Ge on Ga's site next to a vacancy of Ga in wurtzite GaN in P63mc (charge 0, spin 1, about C1 symmetry, nucleus: Ga with 4 N at 1.92 to 1.97 Å, 4.76 Å from the atom with the most spin) was studied in DD-PBE0 on HSE06 geometries (remark: the isotropic part lacks core polarization), where its isotropic hyperfine parameter a(⁶⁹Ga) equals -49.0 MHz and its axial hyperfine coupling constant b of ⁶⁹Ga (with A∥ = a + 2b) equals 0.47 MHz.